Formula, Symmetry, System, Theory, Remark, Lattice thermal conductivity (LTC) at T = 200 K [W/(m K)], Lattice thermal conductivity (LTC) at T = 400 K [W/(m K)], Lattice thermal conductivity (LTC) at T = 600 K [W/(m K)]
ZnInGaO4, #160, "boron substitutional on indium (B_In), ordered model, charge +3, 1 unpaired electron, B relaxed off the site, no free-carrier scattering, 1e20 defects/cm³, averaged over directions", PBEsol (partly with r²SCAN force constants) + T-matrix and Boltzmann transport, "the same calculation in r2SCAN missed its lab check on dopants that give free carriers; the defect's scattering is probably a little low; leaves out scattering by the defect's spin or reorientation; the real, disordered material conducts heat much less well", 20.4, 10.9, 7.65